[r2SCAN] amorphous InGaZnO4 of low density (5.53 g/cm³), Zn atom (bonded to 4 O; to 5 O without the defect; 2.66 Å from the defect) at an O vacancy holding one H (charge -1; as H on metal; the missing O was bonded to 1 In, 1 Ga and 2 Zn; nearest metals Ga at 1.9 Å, Zn at 2.0 Å, In at 2.2 Å, Zn at 2.7 Å and Ga at 3.5 Å) (remark: such values missed their lab check; a learned potential made the glass; it may ionize in a larger cell; metals trap two of the electrons, and in HSE06 such forms are almost never as stable as charge +1): ⁶⁷Zn C_Q = -15.4 MHz, quadrupole asymmetry parameter η = 0.78